Relaxed structures from a DFT study of the etch step (*N)2(*NH)Si(CH3) + HCl(g) → (*N)2(*NH)SiCl + CH4(g) (HCl replacing CH3) on β-Si3N4(0001) with 6.0 NH2 and 6.0 NH per nm²

They can include metastable forms, forms that only their symmetry keeps from distorting, and reference structures, such as a clean host or a free molecule. Many lattices were held, and may come from another functional. Learned potentials proposed many of the starting structures, and made any amorphous part.

A slab (1 C, 46 H, 68 N and 45 Si atoms), relaxed in r2SCAN+rVV10 with the first 60 atoms held:
160
Lattice="13.1581 0 0 -6.5791 11.3953 0 0 0 25" pbc="T T F"
H 10.907 0.976 6
H 6.859 1.361 6
H 1.971 1.461 6
H 4.328 4.775 6
H 0.28 5.159 6
H 8.55 5.26 6
H -2.251 8.573 6
H 6.859 8.958 6
H 1.971 9.058 6
H 4.546 1.866 6.36
H -0.657 2.727 6.36
H 9.269 3.005 6.359
H -2.033 5.664 6.36
H 5.922 6.525 6.36
H 2.689 6.803 6.359
H 4.546 9.463 6.36
H -0.657 10.323 6.36
H -3.89 10.602 6.359
N 8.772 0 7.197
Si 10.487 0.212 7.197
Si 7.731 1.379 7.197
Si 1.52 2.207 7.197
N -0.203 2.392 7.197
N 4.609 2.426 7.197
N 8.752 2.779 7.197
N 2.193 3.798 7.197
Si 3.908 4.011 7.197
Si 1.152 5.177 7.197
Si 8.099 6.006 7.197
N -1.97 6.225 7.197
N 6.376 6.191 7.197
N 2.173 6.577 7.197
N -4.386 7.597 7.197
Si -2.672 7.809 7.197
Si 7.731 8.975 7.197
Si 1.52 9.804 7.197
N -0.203 9.989 7.197
N 4.609 10.023 7.197
N -4.406 10.375 7.197
N 4.386 0 8.649
N 10.985 1.02 8.649
N 1.97 1.372 8.649
N 6.783 1.406 8.649
Si 5.059 1.591 8.649
Si -1.152 2.42 8.649
Si 9.251 3.586 8.649
N -2.193 3.799 8.649
N 4.406 4.818 8.649
N 0.203 5.205 8.649
N 8.549 5.171 8.649
Si -1.52 5.389 8.649
Si 5.427 6.218 8.649
Si 2.672 7.384 8.649
N 4.386 7.597 8.649
N -2.173 8.617 8.649
N 1.97 8.969 8.649
N 6.782 9.003 8.649
Si 5.059 9.188 8.649
Si -1.152 10.017 8.649
Si -3.908 11.183 8.649
Si 10.495 0.2 10.102
Si 7.741 1.387 10.099
Si 1.506 2.207 10.105
N -0.219 2.389 10.096
N 4.617 2.414 10.095
N 8.759 2.792 10.093
N 2.192 3.798 10.128
Si 3.911 4.001 10.101
Si 1.158 5.188 10.101
Si 8.085 6.007 10.102
N -1.963 6.211 10.093
N 6.36 6.189 10.095
N 2.181 6.59 10.094
N -4.386 7.597 10.131
Si -2.665 7.797 10.101
Si 7.739 8.987 10.101
Si 1.506 9.803 10.102
N -0.219 9.989 10.094
N 4.619 10.01 10.094
N -4.398 10.388 10.093
N 2.195 11.393 10.13
Si 5.079 1.584 11.548
N 10.989 1.003 11.557
N 1.955 1.375 11.559
N 6.797 1.411 11.552
Si -1.163 2.409 11.558
Si 9.246 3.603 11.553
N -2.195 3.799 11.645
N 4.407 4.802 11.554
N 0.214 5.218 11.554
N 8.53 5.175 11.556
Si -1.505 5.386 11.555
Si 5.416 6.205 11.556
Si 2.667 7.397 11.556
N 4.386 7.596 11.648
N -2.167 8.598 11.555
N 1.952 8.971 11.556
N 6.795 9.014 11.554
Si 5.076 9.183 11.555
Si -1.164 10.003 11.555
Si -3.912 11.196 11.554
N 4.388 0 11.65
N -0.165 2.425 12.943
N 4.58 2.465 12.926
N 8.752 2.725 12.935
N 6.419 6.216 12.94
N -2.018 6.251 12.937
N 2.173 6.519 12.937
N -0.157 10.014 12.937
N 4.561 10.049 12.937
N -4.402 10.316 12.926
Si 10.476 0.226 13.019
Si 7.727 1.362 13.012
Si 1.531 2.19 13.037
Si 3.892 4.027 13.017
Si 1.146 5.153 13.014
Si 8.115 6.007 13.019
Si -2.684 7.825 13.018
Si 7.724 8.962 13.017
Si 1.537 9.802 13.018
N 2.195 3.791 13.165
N 8.77 7.596 13.183
N 2.19 11.392 13.183
H 9.513 2.672 13.614
H -0.494 3.123 13.613
H -2.442 5.618 13.617
H 2.932 6.472 13.619
H 6.085 6.902 13.618
H 4.147 9.414 13.62
H -3.682 10.307 13.647
H -0.511 10.675 13.628
H 4.384 1.842 13.7
N 10.904 1.132 14.426
N 6.732 1.316 14.436
N 4.336 4.914 14.429
N 0.144 5.081 14.42
N 8.68 5.174 14.424
N -2.237 8.722 14.428
N 6.719 8.891 14.422
N 2.097 8.97 14.425
H 6.054 9.643 14.546
H 11.878 1.367 14.56
H 6.192 2.149 14.632
H 8.381 4.217 14.552
H 5.312 5.14 14.562
H -0.527 5.825 14.552
H 1.792 8.015 14.556
H -1.251 8.9 14.567
C 1.886 1.316 14.654
H 1.239 0.446 14.777
H 2.913 0.978 14.818
H 10.474 0.814 15.284
H 7.246 1.032 15.261
H 3.893 4.613 15.287
H 0.638 4.866 15.277
H 8.613 5.704 15.283
H -2.675 8.396 15.281
H 7.221 8.701 15.28
H 2.04 9.502 15.284
H 1.653 2.045 15.442

A slab (1 C, 1 Cl, 47 H, 68 N and 45 Si atoms), relaxed in r2SCAN+rVV10 with the first 60 atoms held:
162
Lattice="13.1581 0 0 -6.5791 11.3953 0 0 0 25" pbc="T T F"
H 10.907 0.976 6
H 6.859 1.361 6
H 1.971 1.461 6
H 4.328 4.775 6
H 0.28 5.159 6
H 8.55 5.26 6
H -2.251 8.573 6
H 6.859 8.958 6
H 1.971 9.058 6
H 4.546 1.866 6.36
H -0.657 2.727 6.36
H 9.269 3.005 6.359
H -2.033 5.664 6.36
H 5.922 6.525 6.36
H 2.689 6.803 6.359
H 4.546 9.463 6.36
H -0.657 10.323 6.36
H -3.89 10.602 6.359
N 8.772 0 7.197
Si 10.487 0.212 7.197
Si 7.731 1.379 7.197
Si 1.52 2.207 7.197
N -0.203 2.392 7.197
N 4.609 2.426 7.197
N 8.752 2.779 7.197
N 2.193 3.798 7.197
Si 3.908 4.011 7.197
Si 1.152 5.177 7.197
Si 8.099 6.006 7.197
N -1.97 6.225 7.197
N 6.376 6.191 7.197
N 2.173 6.577 7.197
N -4.386 7.597 7.197
Si -2.672 7.809 7.197
Si 7.731 8.975 7.197
Si 1.52 9.804 7.197
N -0.203 9.989 7.197
N 4.609 10.023 7.197
N -4.406 10.375 7.197
N 4.386 0 8.649
N 10.985 1.02 8.649
N 1.97 1.372 8.649
N 6.783 1.406 8.649
Si 5.059 1.591 8.649
Si -1.152 2.42 8.649
Si 9.251 3.586 8.649
N -2.193 3.799 8.649
N 4.406 4.818 8.649
N 0.203 5.205 8.649
N 8.549 5.171 8.649
Si -1.52 5.389 8.649
Si 5.427 6.218 8.649
Si 2.672 7.384 8.649
N 4.386 7.597 8.649
N -2.173 8.617 8.649
N 1.97 8.969 8.649
N 6.782 9.003 8.649
Si 5.059 9.188 8.649
Si -1.152 10.017 8.649
Si -3.908 11.183 8.649
Si 10.493 0.197 10.089
Si 7.738 1.388 10.103
Si 1.508 2.206 10.105
N -0.219 2.391 10.096
N 4.614 2.413 10.094
N 8.765 2.788 10.1
N 2.19 3.797 10.124
Si 3.91 3.999 10.1
Si 1.159 5.188 10.1
Si 8.085 6.005 10.107
N -1.961 6.215 10.09
N 6.359 6.185 10.095
N 2.179 6.591 10.094
N -4.387 7.597 10.125
Si -2.667 7.799 10.101
Si 7.739 8.986 10.1
Si 1.503 9.801 10.103
N -0.219 9.99 10.095
N 4.618 10.009 10.096
N -4.402 10.39 10.092
N 2.197 11.392 10.132
Si 5.076 1.581 11.547
Si -1.164 2.428 11.549
Si 5.079 9.168 11.549
N 4.38 -0.001 11.645
N 11 1.004 11.552
N 1.936 1.371 11.563
N 6.794 1.4 11.551
Si 9.246 3.608 11.562
N -2.192 3.809 11.638
N 4.397 4.799 11.553
N 0.215 5.217 11.552
N 8.534 5.178 11.561
Si -1.503 5.398 11.553
Si 5.415 6.194 11.558
Si 2.665 7.396 11.557
N 4.385 7.589 11.645
N -2.167 8.6 11.552
N 1.948 8.971 11.56
N 6.792 9.015 11.552
Si -1.169 10.005 11.557
Si -3.92 11.194 11.558
Si 10.427 0.182 12.944
N 4.56 2.458 12.918
N 8.763 2.707 12.924
N 6.417 6.192 12.938
N -2.009 6.259 12.937
N 2.172 6.527 12.943
N -0.17 10.015 12.943
N 4.547 10.03 12.936
N -4.415 10.317 12.929
Si 7.706 1.373 13.029
Si 1.528 2.192 13.042
N -0.191 2.439 12.971
Si 3.885 4.024 13.019
Si 1.145 5.164 13.016
Si 8.113 5.999 13.038
Si -2.686 7.829 13.018
Si 7.724 8.951 13.017
Si 1.517 9.793 13.026
N 2.182 3.793 13.154
N 8.771 7.594 13.161
N 2.176 11.39 13.173
H -0.442 3.249 13.556
H -2.44 5.623 13.611
H 2.929 6.479 13.627
H 6.07 6.847 13.638
H 4.08 9.392 13.588
H -3.694 10.306 13.65
H -0.509 10.682 13.639
H 4.408 1.845 13.709
H 9.218 2.949 13.804
H 11.975 1.491 14.12
N 11.124 0.962 14.432
N 6.72 1.319 14.443
N 4.321 4.904 14.433
N 0.134 5.061 14.407
N -2.258 8.729 14.427
N 6.717 8.851 14.413
N 2.104 8.988 14.434
N 8.687 5.24 14.458
H 6.169 2.16 14.573
H 5.302 5.09 14.597
H -0.555 5.783 14.565
H 1.804 8.035 14.587
H -1.28 8.921 14.593
H 6.004 9.55 14.551
C 1.869 1.317 14.656
H 1.239 0.433 14.772
H 2.899 0.996 14.832
H 8.452 4.329 14.832
H 10.47 1.599 15.011
H 11.42 0.238 15.083
H 8.92 5.859 15.222
H 7.335 1.252 15.257
H 3.856 4.61 15.282
H 0.585 4.776 15.266
H -2.724 8.438 15.277
H 7.182 8.607 15.277
H 2.032 9.538 15.282
H 1.614 2.036 15.446
Cl 9.313 2.502 16.209

A slab (1 C, 1 Cl, 47 H, 68 N and 45 Si atoms), relaxed in r2SCAN+rVV10 with the first 60 atoms held:
162
Lattice="13.1581 0 0 -6.5791 11.3953 0 0 0 25" pbc="T T F"
H 10.907 0.976 6
H 6.859 1.361 6
H 1.971 1.461 6
H 4.328 4.775 6
H 0.28 5.159 6
H 8.55 5.26 6
H -2.251 8.573 6
H 6.859 8.958 6
H 1.971 9.058 6
H 4.546 1.866 6.36
H -0.657 2.727 6.36
H 9.269 3.005 6.359
H -2.033 5.664 6.36
H 5.922 6.525 6.36
H 2.689 6.803 6.359
H 4.546 9.463 6.36
H -0.657 10.323 6.36
H -3.89 10.602 6.359
N 8.772 0 7.197
Si 10.487 0.212 7.197
Si 7.731 1.379 7.197
Si 1.52 2.207 7.197
N -0.203 2.392 7.197
N 4.609 2.426 7.197
N 8.752 2.779 7.197
N 2.193 3.798 7.197
Si 3.908 4.011 7.197
Si 1.152 5.177 7.197
Si 8.099 6.006 7.197
N -1.97 6.225 7.197
N 6.376 6.191 7.197
N 2.173 6.577 7.197
N -4.386 7.597 7.197
Si -2.672 7.809 7.197
Si 7.731 8.975 7.197
Si 1.52 9.804 7.197
N -0.203 9.989 7.197
N 4.609 10.023 7.197
N -4.406 10.375 7.197
N 4.386 0 8.649
N 10.985 1.02 8.649
N 1.97 1.372 8.649
N 6.783 1.406 8.649
Si 5.059 1.591 8.649
Si -1.152 2.42 8.649
Si 9.251 3.586 8.649
N -2.193 3.799 8.649
N 4.406 4.818 8.649
N 0.203 5.205 8.649
N 8.549 5.171 8.649
Si -1.52 5.389 8.649
Si 5.427 6.218 8.649
Si 2.672 7.384 8.649
N 4.386 7.597 8.649
N -2.173 8.617 8.649
N 1.97 8.969 8.649
N 6.782 9.003 8.649
Si 5.059 9.188 8.649
Si -1.152 10.017 8.649
Si -3.908 11.183 8.649
Si 10.495 0.199 10.102
Si 7.74 1.383 10.099
Si 1.515 2.207 10.104
N -0.215 2.395 10.1
N 4.618 2.412 10.095
N 8.755 2.79 10.091
N 2.194 3.8 10.12
Si 3.917 4 10.107
Si 1.163 5.186 10.085
Si 8.08 6.009 10.1
N -1.965 6.212 10.092
N 6.355 6.188 10.098
N 2.176 6.593 10.1
N -4.386 7.597 10.128
Si -2.667 7.8 10.101
Si 7.738 8.988 10.102
Si 1.509 9.804 10.105
N -0.216 9.985 10.094
N 4.623 10.011 10.096
N -4.397 10.388 10.093
N 2.197 11.393 10.123
Si 5.08 1.579 11.548
Si 9.235 3.603 11.547
N 0.204 5.196 11.533
Si -1.518 5.378 11.543
N 10.982 1.007 11.56
N 1.974 1.381 11.555
N 6.8 1.405 11.551
Si -1.165 2.411 11.554
N 10.953 3.796 11.639
N 4.398 4.799 11.563
N 8.534 5.18 11.552
Si 5.406 6.197 11.563
Si 2.664 7.407 11.562
N -2.156 8.587 11.557
N 1.959 8.982 11.56
N 6.798 9.011 11.555
Si 5.081 9.18 11.557
Si -1.155 9.997 11.557
Si -3.905 11.196 11.554
N -2.185 11.386 11.644
N 4.383 7.596 11.654
N -0.156 2.429 12.934
N 4.588 2.46 12.916
N 8.74 2.73 12.932
Si 1.191 5.126 12.935
N 6.42 6.214 12.938
N 2.125 6.536 12.935
N -0.152 9.996 12.94
N 4.577 10.051 12.94
N -4.401 10.317 12.925
Si 10.469 0.214 13.012
Si 7.718 1.361 13.018
Si 1.54 2.178 13.043
Si 8.108 6.01 13.014
N -2.014 6.231 12.953
Si -2.676 7.826 13.024
Si 7.729 8.959 13.02
Si 1.542 9.796 13.041
N 2.2 3.782 13.144
Si 3.917 4.022 13.058
N 8.768 0.005 13.165
N -4.378 7.592 13.174
H 9.46 2.767 13.648
H -2.551 5.608 13.566
H 6.078 6.884 13.629
H 4.141 9.416 13.614
H 4.535 1.881 13.744
H 2.736 6.635 13.744
H -3.693 10.328 13.657
H -0.53 10.616 13.654
H -0.721 2.366 13.775
H -0.621 5.893 14.216
N 6.745 1.323 14.447
N 8.69 5.177 14.418
N 0.167 5.255 14.427
N -2.223 8.703 14.437
N 6.733 8.867 14.422
N 10.963 1.061 14.461
N 4.383 4.749 14.512
N 2.136 9.037 14.453
H 8.314 4.253 14.583
H 5.3 5.152 14.616
H -1.238 8.858 14.607
H 6.025 9.573 14.563
C 1.872 1.324 14.666
H 6.259 2.166 14.727
H -0.224 4.364 14.722
H 1.237 0.446 14.799
H 11.864 0.784 14.834
H 2.904 1 14.821
H 1.889 8.125 14.826
H 7.184 0.889 15.249
H 10.281 0.986 15.206
H 3.71 5.115 15.183
H 0.796 5.648 15.223
H 2.33 9.66 15.225
H 8.636 5.733 15.264
H -2.689 8.402 15.283
H 7.204 8.633 15.285
H 1.654 2.057 15.454
Cl 2.094 6.35 16.377

A slab (1 C, 46 H, 68 N and 45 Si atoms), relaxed in r2SCAN+rVV10 with the first 60 atoms held:
160
Lattice="13.1581 0 0 -6.5791 11.3953 0 0 0 25" pbc="T T F"
H 10.907 0.976 6
H 6.859 1.361 6
H 1.971 1.461 6
H 4.328 4.775 6
H 0.28 5.159 6
H 8.55 5.26 6
H -2.251 8.573 6
H 6.859 8.958 6
H 1.971 9.058 6
H 4.546 1.866 6.36
H -0.657 2.727 6.36
H 9.269 3.005 6.359
H -2.033 5.664 6.36
H 5.922 6.525 6.36
H 2.689 6.803 6.359
H 4.546 9.463 6.36
H -0.657 10.323 6.36
H -3.89 10.602 6.359
N 8.772 0 7.197
Si 10.487 0.212 7.197
Si 7.731 1.379 7.197
Si 1.52 2.207 7.197
N -0.203 2.392 7.197
N 4.609 2.426 7.197
N 8.752 2.779 7.197
N 2.193 3.798 7.197
Si 3.908 4.011 7.197
Si 1.152 5.177 7.197
Si 8.099 6.006 7.197
N -1.97 6.225 7.197
N 6.376 6.191 7.197
N 2.173 6.577 7.197
N -4.386 7.597 7.197
Si -2.672 7.809 7.197
Si 7.731 8.975 7.197
Si 1.52 9.804 7.197
N -0.203 9.989 7.197
N 4.609 10.023 7.197
N -4.406 10.375 7.197
N 4.386 0 8.649
N 10.985 1.02 8.649
N 1.97 1.372 8.649
N 6.783 1.406 8.649
Si 5.059 1.591 8.649
Si -1.152 2.42 8.649
Si 9.251 3.586 8.649
N -2.193 3.799 8.649
N 4.406 4.818 8.649
N 0.203 5.205 8.649
N 8.549 5.171 8.649
Si -1.52 5.389 8.649
Si 5.427 6.218 8.649
Si 2.672 7.384 8.649
N 4.386 7.597 8.649
N -2.173 8.617 8.649
N 1.97 8.969 8.649
N 6.782 9.003 8.649
Si 5.059 9.188 8.649
Si -1.152 10.017 8.649
Si -3.908 11.183 8.649
Si 10.495 0.2 10.102
Si 7.741 1.387 10.099
Si 1.507 2.207 10.105
N -0.219 2.389 10.096
N 4.617 2.414 10.095
N 8.759 2.791 10.093
N 2.192 3.798 10.126
Si 3.911 4.001 10.101
Si 1.158 5.188 10.101
Si 8.084 6.006 10.102
N -1.963 6.211 10.094
N 6.359 6.189 10.095
N 2.181 6.59 10.093
N -4.386 7.596 10.131
Si -2.665 7.796 10.101
Si 7.738 8.986 10.101
Si 1.506 9.803 10.102
N -0.219 9.989 10.094
N 4.618 10.009 10.094
N -4.397 10.388 10.093
N 2.195 11.393 10.13
Si 5.079 1.584 11.548
N 10.989 1.003 11.557
N 1.955 1.374 11.558
N 6.798 1.41 11.553
Si -1.162 2.409 11.559
Si 9.247 3.602 11.554
N -2.194 3.799 11.646
N 4.406 4.802 11.554
N 0.214 5.218 11.553
N 8.53 5.174 11.556
Si -1.505 5.386 11.556
Si 5.415 6.205 11.556
Si 2.666 7.397 11.556
N 4.385 7.596 11.647
N -2.167 8.598 11.555
N 1.951 8.971 11.555
N 6.794 9.014 11.554
Si 5.075 9.182 11.555
Si -1.164 10.003 11.555
Si -3.912 11.196 11.554
N 4.388 0 11.65
N -0.164 2.424 12.944
N 4.583 2.467 12.926
N 8.754 2.724 12.935
N 6.419 6.215 12.94
N -2.017 6.253 12.938
N 2.17 6.52 12.936
N -0.158 10.013 12.937
N 4.559 10.048 12.936
N -4.402 10.316 12.927
Si 10.475 0.226 13.018
Si 7.727 1.362 13.013
Si 1.532 2.19 13.036
Si 3.893 4.029 13.018
Si 1.146 5.152 13.014
Si 8.115 6.007 13.018
Si -2.684 7.825 13.018
Si 7.724 8.962 13.017
Si 1.536 9.802 13.018
N 2.195 3.791 13.164
N 8.77 7.596 13.182
N 2.19 11.391 13.183
H 9.515 2.669 13.614
H -0.494 3.123 13.611
H -2.442 5.62 13.618
H 2.924 6.482 13.622
H 6.087 6.906 13.616
H 4.141 9.413 13.618
H -3.68 10.304 13.645
H -0.511 10.674 13.628
H 4.396 1.846 13.704
N 10.908 1.132 14.424
N 6.732 1.32 14.436
N 4.331 4.914 14.433
N 0.146 5.076 14.419
N 8.682 5.173 14.423
N -2.241 8.725 14.428
N 6.716 8.89 14.42
N 2.094 8.968 14.425
H 11.884 1.365 14.545
H 8.383 4.215 14.548
H 6.049 9.641 14.541
H 6.198 2.157 14.631
H 5.304 5.148 14.574
H -0.531 5.813 14.564
H 1.78 8.016 14.559
H -1.255 8.903 14.571
C 1.891 1.316 14.654
H 1.232 0.456 14.788
H 2.915 0.962 14.803
H 10.494 0.8 15.285
H 7.245 1.037 15.263
H 3.881 4.617 15.288
H 0.624 4.828 15.275
H 8.601 5.703 15.282
H -2.684 8.403 15.278
H 7.217 8.705 15.28
H 2.046 9.501 15.283
H 1.679 2.05 15.443
